Task: estimate the r²SCAN+SOC result for InLaCa₂N (#123).
Answer: energy of formation -0.91 eV per atom

Task: estimate the DFT (r2SCAN) result for NiAg4 (I4/m).
Answer: density 10.28 g/cm³, mean distance to the nearest neighbour 2.783 Å, lattice constant a 6.316 Å, lattice constant c 3.972 Å and mean distance from Ag to its 12 nearest neighbours 2.822 Å

Q: What does TASK give for PtAlSi (P4/nmm)?
A: The calculated band gap is 0.00 eV.

Task: estimate the DFT (r2SCAN) result for Al₂GaP₂N (#44).
Answer: energy of formation -0.63 eV per atom